Simulation summary

N₂H₄(ads) on Ir(100)
functional: detailed balance with unit sticking on rev-vdW-DF2
remark: this method missed its lab check on binding energies
log10 of the desorption rate constant in s⁻¹ at 200 °C: -2.6
log10 of the desorption rate constant in s⁻¹ at 300 °C: 0.9
log10 of the desorption rate constant in s⁻¹ at 400 °C: 3.3

gaseous FeBr(CO)4, name: bromotetracarbonyliron
functional: G0W0@ωB97X-D3(BJ)//ωB97X-D3(BJ)
remark: not checked against measurements
vertical ionization energy from occupied level 13 (counted from the HOMO, degenerate levels as one): 10.7 eV
vertical ionization energy from occupied level 14 (counted from the HOMO, degenerate levels as one): 15.3 eV
vertical ionization energy from occupied level 15 (counted from the HOMO, degenerate levels as one): 15.5 eV
vertical ionization energy from occupied level 16 (counted from the HOMO, degenerate levels as one): 15.5 eV
vertical ionization energy from occupied level 17 (counted from the HOMO, degenerate levels as one): 16.7 eV
vertical ionization energy from occupied level 18 (counted from the HOMO, degenerate levels as one): 17.0 eV

non-crystalline In–Ga–Zn oxide with [In]:[Ga]:[Zn] = 2:1:1, O atom (neighbours In at 2.04 Å (which has 6 O), Zn at 2.09 Å (5 O), In at 2.23 Å (6 O), In at 2.26 Å (7 O)), quenched sample no. 8, free of defects, convolved with a 1 eV broadening function, energies calibrated on the observed peak of ZnO
functional: r²SCAN with half a core hole
remark: such values missed their lab check; a learned potential made the glass
oxygen K-edge XAS onset (0.25 Mb cross-section threshold): 531.31 eV
O K-edge XAS intensity-weighted average energy (IWAE, 528–548 eV): 538.69 eV
energy of the 1st of 5 peaks in the oxygen K-edge X-ray absorption spectrum: 532.9 eV
energy of the 2nd of 5 peaks in the O K-edge XANES: 537.1 eV
O K-edge XANES peak position (peak 3 of 5): 539.0 eV
E_peak (O K-edge XAS, peak 4 of 5): 541.0 eV

regular Si-Si bond + F, near the SiO₂/Si₀.₅Ge₀.₅(001) interface (Si₀.₅Ge₀.₅ strained to Si), within Si₀.₅Ge₀.₅, 1.6 Å from interface no. 1
functional: HISS
remark: one site in one model; a metastable level in HSE06; the passivant doesn't stay bonded at the defect; its depth differs with its charge; the same calculation in HSE06 missed its lab check
ε(+1/0) − E_VBM, Si₀.₅Ge₀.₅: 0.66 eV
ε(0/-1) − E_VBM, Si₀.₅Ge₀.₅: 0.58 eV

HfO₂, recoil event initiated on the oxygen sublattice, monoclinic baddeleyite lattice (a < b < c, β = 99°), single 42.8 eV recoil of an atom with 4-fold Hf coordination, simulation box of 192 atoms at 0 K, initial velocity roughly 3° from [100] and 61° from the vector to a bonded neighbor, along a line passing 1.1 Å from the O atom 2.8 Å in front
functional: PBEsol on r²SCAN geometries
remark: not checked against measurements
highest potential energy of any trajectory frame, referenced to the ideal crystal: 28.58 eV

2H-AlN, Zr dopant on an Al site complexed with an interstitial H atom, charge -1, spin 1/2, about Cs symmetry, nucleus: N with 3 Al at 1.84 to 1.85 Å and 1 Zr at 2.20 Å, 2.2 Å from the atom with the most spin
functional: DFT-HSE06
¹⁴N isotropic hyperfine coupling constant: -1.31 MHz
¹⁴N anisotropic hyperfine constant b (A∥ = a + 2b): 1.47 MHz
¹⁴N nuclear quadrupole coupling constant: -0.91 MHz
EFG asymmetry parameter η: 0.60
Voronoi spin population of the atom: 0.044 electrons
p-projected spin magnetization within the atom's PAW sphere: 0.009 electrons

Si-doped GaSb (F-43m, 5.5×10²⁰ cm⁻³, 3.12% of Sb sites substituted), ordered neutral dopants, r2SCAN+rVV10 lattice parameters of the pristine host, spin-orbit coupling neglected
functional: LAK on r²SCAN geometries
remark: not checked against measurements
ΔEV on doping (host-core aligned): 0.047 eV
band-unfolding weight of the VBM state: 100 %
proportion of the VBM wavefunction residing on Si: 1.3 %
EC(doped) − EC(undoped) with the host cores aligned: 0.041 eV
spectral weight PKm(k) of the conduction band edge state: 99 %
Si-projected weight of the conduction-band edge: 1.0 %

amorphous Ga-Zn oxide (Ga:Zn = 1:5), O atom (bonded to 4 Zn; 2.57 Å from the defect) at an O vacancy holding two H (charge 0; as two H on metals; the missing O was bonded to 4 Zn; nearest metals Zn at 2.0 Å, Zn at 2.1 Å, Zn at 2.4 Å, Zn at 2.8 Å and Zn at 2.9 Å)
functional: HSE06 on r²SCAN geometries
remark: such values missed their lab check; a learned potential made the glass; includes a lasting rearrangement of the glass
¹⁷O quadrupole coupling C_Q (eQV_zz/h): 2.41 MHz

clean (101̄0) surface of β-Si₃N₄, F atom (in F4W; bonded to W; one of 4 alike) of reacted WF6 (split into F4W (on N) and 2 × F (on Si)), θ = 0.76 nm⁻²
functional: r²SCAN on r²SCAN+rVV10 geometries
remark: other products may be lower
ground-state QTAIM charge of F: -0.60 e
spread of the F 1s initial-state shifts across like atoms (highest minus lowest): 0.06 eV

Sb_6 on bare Si(100)-p(2×2) featuring buckled surface dimers, no passivation, lowest-energy 3D or upright configuration
functional: r²SCAN+rVV10
shortest Sb-Sb bond length in the cluster: 2.85 Å
shortest distance to a surface Si atom: 2.56 Å
cluster net spin magnetic moment from Hirshfeld analysis: 0.0 μB
binding energy of the cluster to the surface, relative to the free cluster in the same frozen geometry (positive if bound): 10.22 eV

β-Ga₂O₃, C dopant on an O site complexed with a Cl dopant on an O site, charge 0, spin 1/2, on the O site with 3 Ga at a mean 1.91 Å and the O site with 4 Ga at a mean 2.01 Å, about Cs symmetry, nucleus: O with 4 Ga at 1.86 to 2.14 Å, 2.79 Å from the atom with the most spin, mean of 2 alike
functional: DD-PBE0 on HSE06 geometries
remark: this charge is never the stable one
Fermi contact hyperfine coupling a_iso of ¹⁷O: -15.0 MHz
A_dip(¹⁷O) (A∥ = A_iso + 2A_dip): -5.66 MHz
eQV_zz/h at the ¹⁷O nucleus: -2.93 MHz
Voronoi spin population of the atom: 0.030 electrons

wurtzite InN (P63mc), interstitial K
functional: DD-RSH-CAM
nearest-neighbour K–N distance, charge state +1: 2.37 Å

complex of one nitrogen vacancy and 2 hydrogen atoms near the interface of Si₂N₂O on Si(001), distance from interface 1 into the Si: 0.2 Å
functional: TASK
remark: one site in one model; the same calculation in HSE06 missed its lab check
energy of the 0/-1 charge transition level above the valence-band maximum of silicon: 0.73 eV

HfZrO4 (Pc), Sr on Hf's site next to a vacancy of O, polar orthorhombic phase, Hf and Zr in alternate (001) planes, charge -1, spin 1/2, on the O site with 2 Hf and 1 Zr at a mean 2.11 Å, about C1 symmetry, nucleus: Hf with 6 O at 2.03 to 2.22 Å, 3.59 Å from the atom with the most spin
functional: PBEsol on HSE06 geometries
remark: the isotropic part lacks core polarization
A_iso(¹⁷⁷Hf): 73.1 MHz
¹⁷⁷Hf anisotropic hyperfine parameter b (A∥ = a + 2b): 9.33 MHz

Ge(100)-(2×1) slab with one OH at the same end of every dimer in a row and one H at the opposite end, F atom (bonded to Ge of the surface) of reacted NF3 (split into F2N (on Ge) and F (on Ge)), θ = 0.78 nm⁻²
functional: HSE06 ΔSCF on r²SCAN+rVV10 geometries
remark: other products may be lower
F 1s core ionization energy (relative to the vacuum level of the surface with no adsorbate, calibrated using one experimental peak): 689.00 eV

HfO₂/SiO₂ gate stack on Si₀.₇₅Ge₀.₂₅(001) biaxially strained to Si, Si atom (bonded to 1 F at 1.68 Å, 1 O at 1.69 Å, 2 Si at 2.47 to 2.61 Å and 1 Ge at 2.47 Å; bonded to the added F; 0.1 Å into the amorphous SiO2 from the Si0.75Ge0.25/SiO2 interface at the channel's upper face) at an O vacancy with added F (charge -1; 0.6 Å into the amorphous SiO2 from the Si0.75Ge0.25/SiO2 interface at the channel's upper face) in a stack
functional: PBEsol ΔSCF on HSE06 geometries
remark: atoms' shifts narrowly missed their lab check; one small model of the interface; the alloy is an ordered stand-in; the frozen core made Si's shifts 12% too large in test molecules; includes this model's interface dipole
Si 2p binding energy minus its average over interior sites of the Si₀.₇₅Ge₀.₂₅ without the defect: 1.21 eV
ΔE_init(Si 2p) relative to the mean binding energy inside defect-free Si₀.₇₅Ge₀.₂₅: 0.78 eV
final-state contribution to the Si 2p binding-energy shift relative to the mean line inside defect-free Si₀.₇₅Ge₀.₂₅: 0.43 eV